Calculated properties

Calculations on the reaction Ru(tmm)(CO)3 → C7H5O3Ru* + H* (by C-H scission; Ru(tmm)(CO)3 = tricarbonyl(trimethylenemethane)ruthenium) at a full inhibitor layer of (3-aminopropyl)triethoxysilane (bound by APTES → SiC9H22NO3* + ½ H2; 1.3 per nm²) on bare Ru(0001) (1.57 nm² cell) with rev-vdW-DF2//r2SCAN+rVV10 (remark: not checked against measurements) yield an energy of the transition state with respect to the separated reactants of 0.09 eV, an Ea from the adsorbed state of 0.57 eV, a change in transition-state energy on inhibition, inhibited minus uninhibited, most favourable site on each surface of 3.12 eV and an adsorbed-product state energy with respect to the isolated reactants of -0.60 eV.